At the hybrid DFT (HSE06) level, an Ag-on-Au substitution ($\mathrm{Ag_{Au}}$) (6-fold site) in Au$_7$CuIn$_2$Sb$_2$ (Fmmm, no. 69) (1 in 14) shows a density of states within about 0.4 eV of the Fermi level of 0.321 states/eV per atom.
According to MS0, Ga substituting for Si in CaAlSi (I41md) (1 in 10) has a density of states within about 0.4 eV of the Fermi level of 0.350 states/eV per atom.
According to hybrid DFT (HSE06), a Ti-on-Nb substitution ($\mathrm{Ti_{Nb}}$) (site 2 of 2) in NbRh (Pmma, no. 51) (1 in 12) (remark: doubtful: the cells may differ in a second way, such as a distortion that only some of them made, so their differences needn't come from the stated change) has a density of states within about 0.4 eV of the Fermi level of 0.449 states/eV per atom.
At the HISS level, a neutral Bi-site vacancy ($\mathrm{V_{Bi}}$) (site 2 of 2) in Sc$_4$AsSbBi$_2$ (P2/m, no. 10) (32-atom cell) shows a density of states within about 0.4 eV of the Fermi level of 0.171 states/eV per atom.
At the hybrid DFT (HSE06) level, a Pb-on-Sn substitution ($\mathrm{Pb_{Sn}}$) in In$_7$Sn$_2$ (P-31m, no. 162) (1 in 6) shows a density of states within about 0.4 eV of the Fermi level of 0.428 states/eV per atom.
At the MS-PBEl level, neutral antisite Co on the Ta sublattice ($\mathrm{Co_{Ta}}$) (site 2 of 2) in ordered Ta$_{0.75}$Nb$_{0.25}$Co$_3$ (P-6m2, no. 187) (48-atom cell) shows a density of states within about 0.4 eV of the Fermi level of 0.848 states/eV per atom, a spin polarisation near the Fermi level of -32.37 % and a largest spin moment on one atom of 1.923 μB.
At the TM level, epsilon-Ti2N (P42/mnm) shows a density of states within about 0.4 eV of the Fermi level of 0.494 states/eV per atom.
According to hybrid DFT (HSE06), Pd substituting for Ta (6-fold site) in Ta4AlC3 (P63/mmc) (3.12% Pd) has a density of states within about 0.4 eV of the Fermi level of 0.253 states/eV per atom.
At the r2SCAN+SOC level, Sr substituting for La in LaNbSi3 (P63/mmc) (1 in 6) shows a density of states within about 0.4 eV of the Fermi level of 0.402 states/eV per atom.
At the TM level, a S-on-P substitution ($\mathrm{S_{P}}$) in Y$_2$Pt$_6$P (C2/m, no. 12) (16.7% S) shows a density of states within about 0.4 eV of the Fermi level of 0.403 states/eV per atom.
According to r2SCAN+D3(BJ), Hf2Ti2GeSi7 (C2) has a density of states within about 0.4 eV of the Fermi level of 0.307 states/eV per atom.
At the TASK level, a neutral La interstitial in Ba3LaAg4 (P4/mmm) (32-atom cell) shows a density of states within about 0.4 eV of the Fermi level of 0.723 states/eV per atom.